r2SCAN+rVV10 gives a supported Mn4 cluster on the bare (101̄0) facet of ZnO in the wurtzite (B4) structure (no reaction with the surface) (remark: this method missed its lab check; rests on an intact structure that is metastable against reacting with the surface; the flat form isn't level) an energy change on going from the flat-lying to the heaped or upright form of -0.11 eV.
r2SCAN meta-GGA gives a F atom occupying a N lattice site next to a Mg atom occupying a Ga lattice site in wurtzite gallium(III) nitride [No. 186] (q = -1) (remark: such values missed their lab check, which had only other elements) a Ga 2p binding energy shift relative to defect-free bulk in the initial-state approximation (single atom 2.3 Å from the defect centre) of -0.18 eV, an initial-state Ga 2p ΔBE referenced to the defect-free host (1 atom, distance to defect center 2.5 Å, algebraic minimum over 2 nonequivalent sites at that distance) of -0.57 eV, an initial-state Ga 2p core-level binding energy shift relative to the pristine crystal for an atom 2.5 Å from the defect center (higher value of 2 inequivalent site types at that distance) of 0.17 eV, a Ga 2p binding energy shift relative to defect-free bulk in the initial-state approximation (single atom 3.1 Å from the defect centre) of -0.45 eV, a Ga 2p binding energy shift relative to defect-free bulk in the initial-state approximation (single atom 3.2 Å from the defect centre) of -0.50 eV and a Ga 2p binding energy shift relative to defect-free bulk in the initial-state approximation (single atom 3.4 Å from the defect centre) of -0.53 eV.
PBEsol ΔSCF on r2SCAN geometries predicts that an O atom occupying a N lattice site next to an O atom occupying a N lattice site in hexagonal boron nitride (at the measured lattice, charge 0, atom: B with 1 O at 1.36 Å, 1 N at 1.51 Å and 1 B at 1.70 Å, 1.4 Å from the defect) (remark: such values missed their lab check, which had only other elements) has a B 1s binding energy shift with respect to the pristine bulk of 0.22 eV.
r2SCAN meta-GGA predicts that a freestanding [110]-oriented nanowire, 2.05 nm in diameter, of Au (gold) [No. 225] (55-atom repeat unit, axial transport at 300 K) (remark: not checked against measurements) has a ballistic-limit conductance (chemical potential shift Δμ = -0.2 eV) of 37.4 G₀, a ballistic-limit conductance (chemical potential shift Δμ = -0.1 eV) of 36.7 G₀, a ballistic-limit conductance (chemical potential shift Δμ = +0.1 eV) of 37.5 G₀ and a ballistic-limit conductance (chemical potential shift Δμ = +0.2 eV) of 38.1 G₀.
RPBE//rev-vdW-DF2 predicts that MoI₄* dissociation to MoI₃* + I* on O/Mo(110) with 10.7 O atoms/nm² (lateral cell area: 1.12 nm²) (remark: the layer has a lower arrangement that the search missed; the saddle has no imaginary mode on a rigid slab; the layer rearranges into a higher form than its reference, and a lower one may exist) has a transition-state energy referenced to the vapour-phase reactant of 0.27 eV.
PBEsol on HSE06 geometries predicts that C on the Si site next to a Mg atom occupying a Si lattice site in 4H-carborundum (4H polytype, charge +1, spin 3/2, on the hexagonal site of Si and the quasi-cubic site of Si, about Cs symmetry, nucleus: Mg with 4 C at 2.13 to 2.24 Å, part of the defect, 3.02 Å from the atom with the most spin) (remark: the isotropic part lacks core polarization) has an A_iso(²⁵Mg) of 2.50 MHz and a ²⁵Mg axial hyperfine parameter b (A∥ = a + 2b) of 0.66 MHz.
HSE06 hybrid DFT gives a Si vacancy with N in place of C beside it near the interface of SiO2 on the polar faces of 4H-SiC (in the 4H-SiC, 3.2 Å away from interface 1 with SiO₂, Si face (0001)) (remark: one site in one model; the defect moves or rebonds away from this site; its rebonding leaves an atom further out short of a bond; a broken-symmetry spin state; this method missed its lab check) a thermodynamic charge-state transition energy (+3/0) measured from the valence band top of 4H-SiC of 0.37 eV.
ωB97M-V//ωB97X-D3(BJ) predicts that the gas-phase abstraction WH2Cp2 + CF3 → WHCp2 + CHF3 (remark: this method missed its lab check on activation energies; strong spin-orbit coupling is left out) has a Δ‡H at 298 K (doublet PES, referenced to separated reactants) of -13.4 kJ/mol.
CCSD(T)//ωB97X-D3(BJ) predicts that the gas-phase dissociative electron attachment e⁻ + AsMe2(OtBu) → AsMe(OtBu) + CH3⁻ (remark: not checked against measurements) has a thermochemical threshold at 0 K of 2.64 eV.
LC-ωPBE-D3(BJ)/SMD//B3LYP-D4 predicts that the aqueous cleavage of the Ge-Ge bond of Ge(OGeH3)(GeH3)2-GeH3 (a cluster model of germanium under its native oxide) by water (associative route in pure H₂O, 3 explicit waters in addition to the reactants) (remark: this method missed its lab check; in ωB97M-V/SMD it lies below a neighboring minimum, so is no barrier from that side) has a first transition-state free energy with respect to infinitely separated reactants (germanium–oxygen bond formation and hydrogen transfer, 25 °C) of 135.3 kJ/mol and a ΔG(TS3, H transfer) vs. separated reactants at 25 °C of 133.4 kJ/mol.
r2SCAN+rVV10 gives AlEt3 adsorbed on hydroxylated monoclinic HfO2(001), with 7.6 bridging OH per nm² (undissociated, 0.95 molecules/nm²) a shortest adsorbate–surface Al–O distance of 1.88 Å and a largest change in d(Al–C) from the free to the adsorbed molecule of 0.050 Å.
r2SCAN+rVV10 gives clean c-TaN(100) substrate, distorted, after SnCl₄ adsorption (coverage 0.65 per nm², reacted: split into SnCl2 (on Ta) and 2 × Cl (on Ta), 2 Sn-Cl bonds opened) (remark: this method missed its lab check; the thin slab distorts; the surface is metastable, as it has a lower form; other products may be lower) a reactive adsorption energy relative to the gas-phase molecule (negative = exothermic) of -7.15 eV.
LAK on r2SCAN geometries predicts that an O atom (bonded to 2 In and 2 Ga; 3.41 Å from the defect) at an O vacancy (charge +2; the missing O was bonded to 1 In and 2 Ga; nearest metals Ga at 2.1 Å, Ga at 2.4 Å, Ga at 2.8 Å, In at 3.2 Å and Ga at 3.4 Å) in amorphous In-Ga-O with In:Ga = 1:2 (remark: such values missed their lab check; a learned potential made the glass; includes a lasting rearrangement of the glass) has a ¹⁷O quadrupolar coupling constant C_Q of -3.21 MHz.
PBEsol on r2SCAN geometries gives Co_i in amorphous La₂O₃ (net charge 0, mean of per-cell minimum-energy sites) (remark: not checked against measurements; a learned potential made the glass; an electronic state is unsure; charge or spin leaves the guest in some cells; the glass settled further in some cells) a solution energy with bulk cobalt as the reference state of 1.50 eV and a solution energy referenced to the isolated Co atom of -4.32 eV.
RPBE on r2SCAN+rVV10 geometries gives a short-circuited capacitor of tetragonal P4mm PbZr₀.₅Ti₀.₅O₃(001) with Rh-terminated RhAl(001) electrodes (16 cation planes thick, ending in (Zr,Ti)O2 below and PbO above, ordered alloy, CsCl-type RhAl strained to fit the film, abrupt single-domain model, polarized away from the top interface) (remark: the same calculation in HSE06 missed its lab check; the electrode is strained by up to 5.2%; a band edge is near the Fermi level in r2SCAN+rVV10, so carriers may spill into the film) an electron Schottky barrier height with polarization pointing away from the interface of 1.43 eV, an n-type SBH (polarization into the interface) of -0.10 eV, a p-type SBH (polarization away from the interface) of 1.09 eV and an EF − EV at the interface that the polarisation points towards of 2.61 eV.
rev-vdW-DF2 gives the band of the symmetric C-H stretch of CH2 bonded to C and Ru (2 modes per cell) at the reacting site after the step Ru(dmbd)(CO)3 → Ru(dmbd)(CO)2* + CO* (dmbd = 2,3-dimethylbutadiene) on bare W(110) (1.1 nm² cell) (remark: such values missed their lab check in r2SCAN+rVV10; the product may have lower forms) a harmonic vibrational frequency (intensity-weighted average) of 3035 cm-1.
r2SCAN meta-GGA predicts that a Ga atom (bonded to 5 O; to 4 O without the defect; 3.23 Å from the defect) at interstitial H (charge -1; as a hydroxyl; nearest metals Ga at 2.4 Å, Ga at 2.6 Å, Ga at 2.7 Å, Zn at 3.0 Å and Ga at 3.2 Å) in amorphous Ga-Zn oxide (Ga:Zn = 5:1) (remark: such values missed their lab check; a learned potential made the glass; metals trap two of the electrons) has a ⁷¹Ga NMR quadrupolar coupling parameter C_Q of -17.3 MHz and a quadrupolar asymmetry parameter ηQ of 0.89.
r2SCAN+rVV10 predicts that the etch step (*O)(*Si)(*SiCl)SiCl + HCl(g) → (*O)(*Si)SiCl2 + *SiHCl (HCl breaking the Si-Si dimer bond; O inserted in one of its back bonds) on Si(100)-(2×1):Cl with one Cl per dimer atom (1.18 nm² slab model) has a zero-point contribution to the adsorption energy of the reactant of 0.02 eV and a zero-point energy difference, product minus isolated reactants of 0.08 eV.
DD-PBE0 on HSE06 geometries predicts that a Li atom occupying a Zn lattice site next to a Mg atom occupying a Zn lattice site in InGaZnO₄ (indium gallium zinc oxide) [No. 10] (Ga and Zn ordered in rows, charge +1, spin 1, about Cs symmetry, nucleus: Zn with 4 O at 1.96 to 2.04 Å, 2.04 Å from the atom with the most spin, mean of 2 alike) (remark: the isotropic part lacks core polarization) has a ⁶⁷Zn isotropic hyperfine interaction A_iso of -6.57 MHz and a Zn-67 anisotropic HFCC A_dip (A∥ = A_iso + 2A_dip) of -0.35 MHz.
HSE06 hybrid DFT gives Fe on Ga's site next to Mg on Ga's site in β-Ga2O3 [C2/m] (charge +1, spin 3/2, on the Ga site with 6 O at a mean 2.00 Å and the Ga site with 6 O at a mean 2.00 Å, about C1 symmetry, nucleus: O with 1 Fe at 1.83 Å and 2 Ga at 1.91 to 2.05 Å, 1.83 Å from the atom with the most spin) (remark: the ground state is unsure) a p-projected spin magnetization within the atom's PAW sphere of 0.026 electrons.
ωB97X-D3(BJ) gives the gas-phase ligand exchange WOF4 + TiCl4 → WOClF3 + TiCl3F a first reactant's reacting W–F bond length of 1.85 Å, a first-reactant Mayer bond order for the W–F bond that undergoes reaction of 1.02, a W Hirshfeld charge (first reactant) of 1.01 e, a length of the titanium–chlorine bond that reacts in the second reactant of 2.16 Å, a Mayer bond index for the Ti-Cl bond that reacts in the second reactant of 1.20 and a Hirshfeld charge of the titanium atom in the second reactant of 0.42 e.
harmonic transition-state theory on optB88-vdW//rev-vdW-DF2 gives the reaction Rh(C2H4)2(acac)* → Rh(CH3C(O)CHC(CH2)O)(C2H4)2* + H* on Rh(211) precovered with 4.5 Si per nm² (1.78 nm² cell, acac: acetylacetonate) (remark: the same calculation in rev-vdW-DF2 missed its lab check on clean surfaces' barriers; may be too fast, as any rise to the separated fragments isn't counted) a decadic logarithm of the forward rate coefficient in s⁻¹ at 200 °C of 6.6, a decadic logarithm of the forward rate coefficient in s⁻¹ at 300 °C of 7.8, a decadic logarithm of the forward rate coefficient in s⁻¹ at 400 °C of 8.6 and a log10 of the reaction probability per incident gas molecule at 300 °C of 0.0.
harmonic transition-state theory on optB88-vdW//rev-vdW-DF2 gives the reaction MoCl4* + SiCl3* → MoCl3* + SiCl4* on Mo/Si-terminated tetragonal MoSi2(110) (remark: the same calculation in rev-vdW-DF2 missed its lab check on barriers) a 200 °C forward rate constant per site at unit coverages, log10(k/s⁻¹) of 3.2, a 300 °C forward rate constant per site at unit coverages, log10(k/s⁻¹) of 5.0, a 400 °C forward rate constant per site at unit coverages, log10(k/s⁻¹) of 6.3 and a log10 of the backward rate constant in site⁻¹ s⁻¹ at 300 °C and unit coverages of 11.0.
optB86b-vdW on r2SCAN geometries gives Re diffusion via vacancies in W₂C (tungsten semicarbide) [No. 162] (substitutional on the W site, paired with V_W) (remark: the same calculation in r2SCAN missed its lab check) an activation energy of diffusion at a fixed vacancy concentration of 2.45 eV.
HSE06 hybrid DFT predicts that a C atom occupying an O lattice site next to a N atom occupying an O lattice site in ordered Hf₀.₅Zr₀.₅O₂ [No. 7] (polar orthorhombic phase, Hf and Zr in alternate (001) planes, charge 0, spin 1/2, on the O site with 2 Hf and 2 Zr at a mean 2.19 Å and the O site with 2 Hf and 2 Zr at a mean 2.19 Å, about C1 symmetry, nucleus: Zr with 6 O at 2.01 to 2.77 Å, 1 N at 2.17 Å and 1 C at 2.20 Å, 2.2 Å from the atom with the most spin) (remark: the isotropic part lacks core polarization) has a ⁹¹Zr anisotropic hyperfine coupling constant b (A∥ = a + 2b) of -0.62 MHz.
DD-r2SCAN predicts that S on Ge's site next to interstitial O in diamond-cubic Ge [Fd-3m] (in its lowest form at each charge) has a lowest principal value of the elastic dipole tensor for q = +2, EF = E_VBM (positive = expansive) of 3.2 eV, a second-largest principal value of the elastic dipole tensor Pij at q = +2 with the Fermi level at the valence band edge (positive sign for expansion) of 4.8 eV and a maximum eigenvalue of the elastic dipole tensor Pij for q = +2 and EF = E_VBM (positive = expansive) of 14.9 eV.
r2SCAN+rVV10 predicts that a neutral Ga atom on Si's site in clean Si(001)-2×1, strained by +3.0% in its plane (2.51 nm² cell) (remark: this method missed its lab check; a bare dimer is flat rather than buckled in some state; a structure isn't fully relaxed; its electronic state is in doubt; on this stretched face a flat dimer may be lower; the reference has a trapped carrier, so it depends on that one's depth) has an energy change on moving the atom from the ninth to the second layer of -0.70 eV.
ωB97M-V/C-PCM//B3LYP-D4 with no outer waters and a literature proton hydration energy gives the aqueous equilibrium [Ga(C2H3N3)2(H2O)4]³⁺ ⇌ [Ga(C2H3N3)2(OH)(H2O)3]²⁺ + H⁺ (ligand, in any protonation state: 1,2,4-triazole) (remark: the same calculation in ωB97M-V/SMD missed its lab check) a −log₁₀ Ka (T = 25 °C) of -8.0.
HSE06 hybrid DFT gives a Ga dangling bond (backed by three N) with added NH2 near the interface of Al2O3 on Al0.25Ga0.75N(0001) (0.8 Å deep in Al₀.₂₅Ga₀.₇₅N, interface 1, Ga-face (0001) Al₀.₂₅Ga₀.₇₅N/Al₂O₃) (remark: one site in one model; the passivant also bonds to other atoms; its depth differs with its charge) a net spin polarization N↑ − N↓ in charge state +2 of 0.00 Bohr magnetons.
RPBE on r2SCAN+rVV10 geometries gives a shorted capacitor of wurtzite Al0.67Sc0.33N (0001) between Pt(111) electrodes (8 cation planes thick, ordered alloy with zigzag chains of the rarer cation, fcc Pt strained to fit the film, abrupt single-domain model, with Mo in place of the metal of the electrode's first plane at its top interface, polarized toward the top interface) (remark: not checked against measurements; an electrode reconstructed) an out-of-plane electric field E_film (negative if opposed to the polarization P) of -1.6 MV/cm.
DFT-LDA gives a MoSSe/MoSSe bilayer whose lower layer has its Se side up and upper layer its Se side down (S-Mo-Se then Se-Mo-S from the bottom), sliding from AbA BcB to AbA CaC (out-of-plane pressure of 4 GPa, stacking labeled bottom to top, anions in uppercase) (remark: the same calculation in r2SCAN+rVV10 missed its lab check) a shear DW width (FK model) of 2.32 nm.
HISS predicts that a Co atom occupying an Al lattice site in wurtzite aluminium nitride (total magnetic moment 3 μB for q = -1 and 2 μB for q = -2) (remark: such values missed their lab check) has a PL band width W(0 K) for hole capture by the -2 state of 0.58 eV.